First-principles data

When Ta solute in RuAl (Pm-3m, No. 221) (rich limits from the elemental reference phases or the onset of spontaneous vacancy formation, neglecting secondary compound phases) is calculated with PBEsol on r2SCAN geometries (remark: the same calculation in r2SCAN missed its lab check; this route is in doubt), the equilibrium activation energy Q for diffusion via Ru vacancies in the Ru-rich limit, measured from its lowest-energy site is 6.29 eV, the Ru-rich equilibrium activation enthalpy of diffusion via V_Al, with its most stable site as the zero of energy is 6.64 eV, the Al-rich equilibrium activation enthalpy of diffusion via V_Ru, with its most stable site as the zero of energy is 2.65 eV and the equilibrium activation energy Q for diffusion via Al vacancies in the Al-rich limit, measured from its lowest-energy site is 8.01 eV.
When Mo solute in RuTi (Pm-3m, No. 221) (rich limits from the elemental reference phases or the onset of spontaneous vacancy formation, neglecting secondary compound phases) is calculated with PBEsol on r2SCAN geometries (remark: the same calculation in r2SCAN missed its lab check; this route is in doubt), the equilibrium activation energy Q for diffusion via Ru vacancies in the Ru-rich limit, measured from its lowest-energy site is 7.42 eV and the Ti-rich equilibrium activation enthalpy of diffusion via V_Ru, with its most stable site as the zero of energy is 5.48 eV.